{"compound": "Fe5Co5Al6Si4", "space_group": "P4/m", "method": "r2SCAN", "largest atomic moment [μB]": 0.43, "magnetisation [T]": 0.01, "size of the spin polarisation at Fermi level [%]": 11}
{"compound": "LuSe", "space_group": "P-6m2, no. 187", "method": "PBEsol", "remark": "the magnetic order is undecided", "largest atomic moment [μB]": 0.21, "magnetisation [T]": 0.18, "size of the spin polarisation at Fermi level [%]": 6, "lead of parallel spins over the best other order [meV per magnetic atom]": 2}
{"compound": "ZnNi₃O₂(SeO₃)₂", "space_group": "R-3m, no. 166", "method": "r²SCAN+U", "largest atomic moment [μB]": 1.68, "magnetisation [T]": 0.00, "lead of parallel spins over the best other order [meV per magnetic atom]": -3}
{"compound": "SrGdTiVO₆", "space_group": "P2₁, no. 4", "method": "r2SCAN", "remark": "the magnetic order is undecided", "largest atomic moment [μB]": 6.86, "magnetisation [T]": 0.50, "lead of parallel spins over the best other order [meV per magnetic atom]": -13}
{"compound": "V₂B₂C", "space_group": "R-3m, no. 166", "method": "r2SCAN", "largest atomic moment [μB]": 0.39, "magnetisation [T]": 0.00, "size of the spin polarisation at Fermi level [%]": 0.00, "lead of parallel spins over the best other order [meV per magnetic atom]": -6}
{"compound": "MgScN₂", "space_group": "R-3m, no. 166", "method": "r2SCAN", "largest atomic moment [μB]": 0.34, "magnetisation [T]": 0.19, "size of the spin polarisation at Fermi level [%]": 50, "lead of parallel spins over the best other order [meV per magnetic atom]": 5}
{"compound": "Cs₄FeRuO₆", "space_group": "Amm2, no. 38", "method": "r²SCAN+U", "remark": "the magnetic order is undecided", "largest atomic moment [μB]": 3.55, "magnetisation [T]": 0.25, "lead of parallel spins over the best other order [meV per magnetic atom]": 0.0}
{"compound": "Co₃B₄", "space_group": "P-4m2, no. 115", "method": "r2SCAN", "largest atomic moment [μB]": 1.30, "magnetisation [T]": 0.00, "size of the spin polarisation at Fermi level [%]": 0.00, "lead of parallel spins over the best other order [meV per magnetic atom]": -64}
{"compound": "MnCu₃", "space_group": "Pm-3m, no. 221", "method": "r2SCAN", "largest atomic moment [μB]": 3.94, "magnetisation [T]": 0.00, "size of the spin polarisation at Fermi level [%]": 0.00, "lead of parallel spins over the best other order [meV per magnetic atom]": -58}
{"compound": "CuTaVO₆", "space_group": "P2₁/c, no. 14", "method": "r2SCAN", "largest atomic moment [μB]": 0.69, "magnetisation [T]": 0.00, "lead of parallel spins over the best other order [meV per magnetic atom]": -1}
{"compound": "MgVO2", "space_group": "R-3m", "method": "r²SCAN+U", "largest atomic moment [μB]": 2.18, "magnetisation [T]": 0.00, "lead of parallel spins over the best other order [meV per magnetic atom]": -257}
{"compound": "α-PbO2-type MnF₂", "method": "HSE06", "largest atomic moment [μB]": 4.25, "magnetisation [T]": 0.00, "lead of parallel spins over the best other order [meV per magnetic atom]": -22, "measured": "MnF2 (rutile, P42/mnm): ordered moment = 5 μB (for Mn)"}
{"compound": "CuMgF4", "space_group": "C2/m", "method": "r²SCAN+U", "largest atomic moment [μB]": 0.82, "magnetisation [T]": 0.00, "lead of parallel spins over the best other order [meV per magnetic atom]": -1.1}
{"compound": "MoZn₂Ga", "space_group": "P4/mmm, no. 123", "method": "r2SCAN", "remark": "the magnetic order is undecided", "largest atomic moment [μB]": 0.47, "magnetisation [T]": 0.11, "size of the spin polarisation at Fermi level [%]": 52, "lead of parallel spins over the best other order [meV per magnetic atom]": 1}
{"compound": "LaCr₃O₆", "space_group": "Pnma, no. 62", "method": "r²SCAN+U", "largest atomic moment [μB]": 2.44, "magnetisation [T]": 0.00, "lead of parallel spins over the best other order [meV per magnetic atom]": -29}
{"compound": "ZnNiO₂", "space_group": "P4/mmm, no. 123", "method": "r²SCAN+U", "largest atomic moment [μB]": 1.67, "magnetisation [T]": 0.00, "lead of parallel spins over the best other order [meV per magnetic atom]": -112}
{"compound": "PdUS₂", "space_group": "P2₁/c, no. 14", "method": "r2SCAN", "remark": "the magnetic order is undecided", "largest atomic moment [μB]": 2.03, "magnetisation [T]": 0.00, "lead of parallel spins over the best other order [meV per magnetic atom]": -1}
{"compound": "HfTaCo₄", "space_group": "F-43m, no. 216", "method": "r2SCAN", "largest atomic moment [μB]": 1.40, "magnetisation [T]": 0.71, "size of the spin polarisation at Fermi level [%]": 43, "lead of parallel spins over the best other order [meV per magnetic atom]": 26}
{"compound": "Ba₃Mn₇O₁₀", "space_group": "Pmmm, no. 47", "method": "r²SCAN+U", "largest atomic moment [μB]": 4.22, "magnetisation [T]": 0.00, "lead of parallel spins over the best other order [meV per magnetic atom]": -81}
{"compound": "NaCaTi₃NbV₂Co₆Sb₈", "space_group": "Pm, no. 6", "method": "r2SCAN", "largest atomic moment [μB]": 0.55, "magnetisation [T]": 0.00}
{"compound": "AlTiSiO5", "space_group": "Pnma", "method": "r²SCAN+U", "largest atomic moment [μB]": 0.69, "magnetisation [T]": 0.00, "lead of parallel spins over the best other order [meV per magnetic atom]": -1}
{"compound": "Ca₄RhV₃O₁₂", "space_group": "P-1, no. 2", "method": "r²SCAN+U", "largest atomic moment [μB]": 0.75, "magnetisation [T]": 0.00, "lead of parallel spins over the best other order [meV per magnetic atom]": -1.1}
{"compound": "Li₂CoGa", "space_group": "I-4m2, no. 119", "method": "r2SCAN", "largest atomic moment [μB]": 1.77, "magnetisation [T]": 0.00, "size of the spin polarisation at Fermi level [%]": 0.00, "lead of parallel spins over the best other order [meV per magnetic atom]": -113}
{"compound": "ZnRuO₄", "space_group": "P2/c, no. 13", "method": "r2SCAN", "largest atomic moment [μB]": 0.80, "magnetisation [T]": 0.00, "lead of parallel spins over the best other order [meV per magnetic atom]": -47}